Computed values

AgIrO₆PdPt (R3) was studied in r2SCAN+D3(BJ)-ATM, where its heat of formation equals -0.42 eV atom⁻¹.

In2AlNP2 (Imm2) was studied in MACE-MPA-0 (machine-learned potential), where its heat of formation equals -0.25 eV atom⁻¹.